[r2SCAN] Cu2HgSnTeS3 [Cm]: g(E_F) = 0.005 per eV per atom
[r2SCAN] CoNi15Ge4 [P4/mmm, No. 123]: g(E_F) = 0.54 per eV per atom